Calculated properties

| Crystal | Space group | System | Functional | Remark | Result |
|---|---|---|---|---|---|
| Hf3TiN4 | Cmmm | neutral Ti vacancy, 32-atom cell, from the pure elements | PBEsol | doubtful | formation enthalpy 2.39 eV |
| skutterudite Pt4BaGe12 | - | Ag at the Pt position, 1 in 8 | PBEsol | - | DOS near EF (about ±0.4 eV) 0.461 states/eV per atom |
| orthorhombic CoRu3NbTi3 | Amm2, #38 | neutral Ru monovacancy (next to 2 Co, 2 Nb, 4 Ru and 6 Ti), 32-atom cell, from the pure elements | PET-OMat-S (machine-learned potential) | - | formation enthalpy 1.99 eV |
| TaPdNiTe3 | - | neutral Pd-on-Ni antisite in a sheet, 36-atom cell | PBEsol | - | work function φ 4.60 eV |
| CoAs2O6 | P-31m | (10-11) surface, 12.1 Å film | HSE06 | not the ground state | mean nearest-neighbour distance 1.821 angstrom; z_max − z_min of the slab's atomic positions 11.26 angstrom; closest atom–atom distance 1.683 angstrom |
| Hf2Ge | I4/mcm | - | vdW-DF3-opt1 | - | DOS near EF (about ±0.4 eV) 0.455 states/eV per atom |
| tetragonal BiLa2Te | I41/amd, #141 | (110) surface, 9.2 Å film | HSE06 | - | DOS near EF (about ±0.2 eV) 0.485 states/eV per atom |
| rhombohedral In3MgSr4 | R-3m, #166 | - | PET-MAD-S 1.6 (machine-learned potential) | - | second-order elastic constant C44 16.74 GPa; highest Γ-point phonon frequency of the simulation cell 164.5 cm⁻¹; Voigt-Reuss-Hill Poisson ratio ν_VRH 0.224; longitudinal sound speed in the polycrystalline material 3.475 km s⁻¹; transverse acoustic velocity vT in polycrystalline form 2.073 km s⁻¹; elastic-constant Debye temperature TD 210.9 K |
| Hf3SSe2Te3 | R3 | - | PET-OMat-S (machine-learned potential) | doubtful: it includes the strain energy of another functional's geometry | ΔEf -1.12 eV per atom |
| NiTi | Pnma | Mo substituting for Ti, 1 in 16 | r2SCAN | - | unit cell dimension a 5.131 angstrom; unit-cell parameter b 4.080 angstrom; length of lattice vector c 5.088 angstrom; doped-site bond distance d_avg, averaged over the 11 nearest neighbours 2.661 angstrom; change in average atomic volume -0.265 % |
| LaFe2PN | Cmcm | (100) surface, 5.6 Å film | AM05 | - | DOS near EF (about ±0.2 eV) 1.059 states/eV per atom |
| Ca3In12Sn | P4/mmm | Hg substituting for In (site 1 of 5), 1 in 24 | HSE06 | - | DOS near EF (about ±0.4 eV) 0.418 states/eV per atom |